LDA+U gives Cu2InAlO4 (space group Imm2) a hole mass (harmonic mean over directions) of 2.707 m_e.

r2SCAN predicts that PtTa4C4Sn (space group P3m1) has a density of states within about 0.2 eV of the Fermi level of 0.555 states/eV per atom.

HSE06 gives orthorhombic AlB3N4 (space group Pmm2) (P = 8 GPa) a computed smallest direct gap of 3.977 eV.

PET-OMat-S (machine-learned potential) gives rock salt tantalum carbide (space group Fm-3m) (ε_biax = +2.25% in the (110) plane, all other strains zero) an energy relative to the unstrained cell of 24.30 meV/atom and a mean in-plane stress, positive in tension of 14.74 GPa.